First-principles data

At the r2SCAN level, Ca$_3$Ge(SO$_4$)$_2$(OH)$_6$·3H$_2$O in P6$_3$/mmc, No. 194 shows an isochoric specific heat at 298 K of 0.905 J/(g K).
At the r2SCAN+U level, TaMo$_2$O$_8$ in Cm, No. 8 shows an isochoric specific heat at 298 K of 0.406 J/(g K).